DFT results

formula & symmetry & system & theory & remark & result \\
\hline
Zn4SeS3 & P-43m, No. 215 & Pd interstitial defect, ordered alloy & r2SCAN & this charge state isn't settled & Q_Bader(Pd), q = +2 0.36 e \\
MgZn3Se4 & P-43m, No. 215 & Pd interstitial defect, ordered alloy & r2SCAN & this charge state isn't settled & Q_Bader(Pd), q = +2 0.24 e \\
normal spinel MgAl2O4 & - & substitutional Pd impurity at the Mg site & r2SCAN & - & Q_Bader(Pd), q = +3 1.45 e; Q_Bader(Pd), q = +2 1.37 e; Q_Bader(Pd), q = +1 1.26 e; Q_Bader(Pd), q = 0 1.00 e; Q_Bader(Pd), q = -1 0.52 e; Q_Bader(Pd), q = -2 -0.18 e \\
Si2CN4 & Aea2, No. 41 & substitutional Pd impurity at the Si site & r2SCAN & this charge state isn't settled & Q_Bader(Pd), q = +2 1.19 e \\